Calculated properties

Within ωB97M-V/SMD//B3LYP-D4 with no outer waters, the [Ni(CH₂N₅)₂(OH)(H₂O)₃]⁻ anion in water (octahedral, triplet, ligand bound by 2 ring N; ligand, in any protonation state: 5-aminotetrazolate) (remark: a species may have a lower form) is found to have a Wiberg bond index (WBI) for Ni–N(ligand ring) of 0.23, a bond order between nickel and coordinated OH⁻ from Wiberg analysis of 0.23, a min. Ni–O(aqua) Wiberg bond order (WBO) of 0.11 and a largest Ni–O(water) Wiberg bond index of 0.15.